Calculated properties

Q: What does LDA give for neutral interstitial C (C(i)) in Al3Cu2NiZrSc2 (space group Amm2) (36-atom host supercell)?
A: The density of states N(E) averaged over approximately EF ± 0.4 eV is 0.633 states/eV per atom.

Q: What does MS-PBEl give for the (10-11) surface of TaNiSi (space group R-3m) (6.6 Å film) (remark: doubtful: it includes the strain energy of another functional's geometry)?
A: The γ_surf is 2.30 J m⁻².